r2SCAN+rVV10//rev-vdW-DF2 gives the reaction Ru(cyclo[C(CH2CH3)CCHCHCH])(dmpd)* → Ru(dmpd)* + cyclo[C(CH2CH3)CCHCHCH]* on Ru(10-15) (dmpd: 2,4-dimethylpentadienyl) (remark: the same calculation in rev-vdW-DF2 missed its lab check) an activation barrier relative to the adsorbed reactant of 1.05 eV.

optB88-vdW//rev-vdW-DF2 predicts that the reaction cyclo[CH2CH2CHCHCH]* → CpH* + H* on Mo(321) (remark: the same calculation in rev-vdW-DF2 missed its lab check) has an activation barrier relative to the adsorbed reactant of 0.40 eV.

RPBE//rev-vdW-DF2 predicts that the surface step SiH3OC(CF3)(CHC(CF3)(O))* → SiH2OC(CF3)(CHC(CF3)(O))* + H* on the Ir(111) surface (remark: the path may rise further; it probably has a faster way to split; only an estimate, as no saddle converged; the reactant is unbound in this method, so this means little) has an activation barrier relative to the adsorbed reactant of 0.36 eV.

r2SCAN+rVV10//rev-vdW-DF2 gives CH3N(CH)CHCH(O)N(CH3)CH3(ads) → CH3N(C)CHCH(O)N(CH3)CH3(ads) + H(ads) on the Co(0001) surface (remark: the same calculation in rev-vdW-DF2 missed its lab check) an activation barrier relative to the adsorbed reactant of 0.62 eV.

RPBE//rev-vdW-DF2 gives the cleavage of the N,N'-dimethylacetamidinate ligand from AlH(Me-amd) adsorbed on Rh(111) (both fragments remaining adsorbed) (Me-amd: N,N'-dimethylacetamidinate) (remark: DFT didn't follow the whole path) an activation barrier relative to the adsorbed reactant of 1.63 eV.

RPBE//rev-vdW-DF2 gives the dissociation of adsorbed SiCl2I into adsorbed SiClI and Cl on Si/Ti-terminated C54 TiSi2(131) (a < b < c setting) (remark: the saddle is mainly another motion than the bond's breaking; further bonds break past the saddle) an activation barrier relative to the adsorbed reactant of 0.44 eV.

RPBE//rev-vdW-DF2 predicts that CH3NH2* dissociation to CH3NH* + H* over the Ru/Si-terminated CsCl-type RuSi(110) slab has an activation barrier relative to the adsorbed reactant of 1.31 eV and an apparent activation barrier, referenced to the gas-phase reactant of 0.80 eV.